Computed values

ordered Ge0.5Si2.5N4 (space group Pm) | PBE0@PBE | calculated widest gap near the Fermi level 6.191 eV | calculated gap between filled and empty levels 6.191 eV
ordered In0.125Ga0.625Al0.25Se (space group P3m1) | r²SCAN+D4 | calculated widest gap near the Fermi level 1.250 eV | calculated gap between filled and empty levels 1.250 eV
silicon(IV) oxide (space group I-4m2) | HSE06@PBE | calculated widest gap near the Fermi level 7.464 eV | calculated gap between filled and empty levels 7.464 eV; vs observed: SiO2 (amorphous, fused silica): band gap 9.0 eV (298 K)
2H-silver gallate (space group P6_3/mmc), N_O center, with 6.25% nitrogen | HSE06+D3(BJ) | calculated widest gap near the Fermi level 1.516 eV | calculated gap between filled and empty levels 0.000 eV; vs observed: undoped AgGaO2 (α, R-3m): band gap 2.4 eV
CsGaS2-mC16 (space group C2/c) | hybrid DFT (HSE06) | calculated widest gap near the Fermi level 4.368 eV | calculated gap between filled and empty levels 4.368 eV
Mg3Zn3TeSe5 (space group P31m), Sb_Se center (next to 1 Mg and 3 Zn), with 6.67% antimony | mBJ | calculated widest gap near the Fermi level 2.378 eV | calculated gap between filled and empty levels 0.000 eV
CaZrTa2O8 (space group C2), Mo_Ta center (site 2 of 2), 1/4 substitution | HSE06@PBE | calculated widest gap near the Fermi level 2.363 eV | calculated gap between filled and empty levels 1.836 eV | net spin moment of the cell 1 μB | largest spin moment on one atom 0.757 μB
ordered In0.5Al0.5As0.5P0.5 (space group P3m1) | DFT (r2SCAN) | calculated widest gap near the Fermi level 1.705 eV | calculated gap between filled and empty levels 1.705 eV